Computed values

Pd3P (Pnma), (010) surface, 11.1 Å film / DFT (LDA) / density of states N(E) averaged over approximately E_F ± 0.2 eV 0.349 states/eV per atom
CoAsP (P21) / DFT (PBE) / closest atom–atom distance 2.238 Å
Ta2Mo2CN3 (P3m1), neutral vacant Mo site (site 2 of 2), supercell size: 32 atoms, reference: pure elements / PET-MAD-S 1.6 (machine-learned potential) / defect formation enthalpy ΔH_f 0.40 eV
C3Si2 (R3m) / TPSS / calculated largest spacing between adjacent energy levels near the Fermi level 0.263 eV / calculated energy gap between occupied and unoccupied states 0.263 eV